Simulation summary

- Sr2AsCl [R-3m]: r²SCAN theoretical lowest direct bandgap 1.75 eV